Simulation summary

Task: estimate the PBEsol ΔSCF on r2SCAN+rVV10 geometries result for a C atom (bonded to 3 H and Al; C-Al 1.98 Å) of intact adsorbed AlHMe2 on bare Ir(111) (coverage 0.98 per nm²) (remark: its lab check passed, but had no case like this; at best metastable, as a reacted form is lower).
Answer: BE(C 1s) relative to the Fermi edge with single-line experimental calibration 283.06 eV

Task: estimate the RPBE ΔSCF on r2SCAN+rVV10 geometries result for a C atom (in C2H5S; bonded to 3 H and C) of reacted EtSH (split into C2H5S (on W) and H (on W)) on p(2×1)-O/W(110) (0.5 ML, threefold hollow) (coverage 0.88 per nm²) (remark: its lab check passed, but had no case like this; other products may be lower).
Answer: BE(C 1s) relative to the Fermi edge with single-line experimental calibration 284.92 eV

Task: estimate the PBEsol ΔSCF on r2SCAN+rVV10 geometries result for a C atom (bonded to 2 C and 2 Co) of intact adsorbed dicobalt hexacarbonyl tert-butylacetylene on bare, unpassivated NiSi(010) (space group No. 62, Pnma setting, b shortest) (coverage 0.44 per nm²) (remark: its lab check passed, but had no case like this; the thin slab distorts; the surface is metastable, as it has a lower form; partly dissociated, with a bond stretched by over 18%; a bond of the surface opens).
Answer: BE(C 1s) relative to the Fermi edge with single-line experimental calibration 283.72 eV

Task: estimate the r2SCAN ΔSCF on r2SCAN+rVV10 geometries result for a C atom (in C2H7GaN; bonded to 2 H, C and Ga) of the adsorbed product of the step O-GaEt2* + NH3 → O-GaEt(NH2)* + C2H6 (earlier: GaEt3 binds at O-H and loses Et as C2H6) on α-cristobalite SiO2(101) with 4.9 single silanols per nm² (coverage 0.61 per nm²) (remark: its lab check passed, but had no case like this; the product may have lower forms).
Answer: C 1s binding energy (referenced to the vacuum level of the adsorbate-free surface, calibrated to one measured line) 289.95 eV

Task: estimate the PBEsol ΔSCF on r2SCAN+rVV10 geometries result for a C atom (in C2H6In; bonded to 3 H and In; one of 2 alike) of the adsorbed product of the step S-H* + InMe3 → S-InMe2* + CH4 on Ge(100)-(2×1) with one SH and one H coadsorbed on each dimer in a non-alternating arrangement along the row (coverage 0.78 per nm²) (remark: its lab check passed, but had no case like this; the product may have lower forms).
Answer: C 1s binding energy (referenced to the vacuum level of the adsorbate-free surface, calibrated to one measured line) 288.64 eV

Q: What does PBEsol ΔSCF on r2SCAN+rVV10 geometries give for a C atom (bonded to H, O and 2 C) of intact adsorbed AlMe2(OiPr) on clean MgO(100) surface (coverage 0.71 per nm²) (remark: its lab check passed, but had no case like this)?
A: The C 1s binding energy (referenced to the vacuum level of the adsorbate-free surface, calibrated to one measured line) is 290.99 eV.

Task: estimate the PBEsol ΔSCF on r2SCAN+rVV10 geometries result for a C atom (in C4H10AlO; bonded to 3 H and C; 3.2 Å above the adsorbate-free surface's top heavy atom) of reacted AlMe2(OiPr) (split into C4H10AlO (on Ga and O) and CH3 (on Ga)) on bare β-Ga2O3(010) (coverage 0.73 per nm²) (remark: its lab check passed, but had no case like this; the surface is metastable, as it has a lower form; other products may be lower).
Answer: C 1s binding energy (referenced to the vacuum level of the adsorbate-free surface, calibrated to one measured line) 289.96 eV

Q: What does HSE06 ΔSCF on r2SCAN+rVV10 geometries give for a C atom (in C8H13Pt; bonded to H and 2 C; C-C 1.37 to 1.45 Å) of reacted Pt(MeCp)Me3 (split into C8H13Pt (on Ge and Si) and CH3 (on Si)) on buckled-dimer Si$_{0.5}$Ge$_{0.5}$(100)p(2×2) surface without adsorbates (coverage 0.82 per nm²) (remark: its lab check passed, but had no case like this; one random arrangement of the alloy; other products may be lower; less sure, as electrons probably drifted into a level that the hole pulls down)?
A: The C 1s binding energy (referenced to the vacuum level of the adsorbate-free surface, calibrated to one measured line) is 289.37 eV.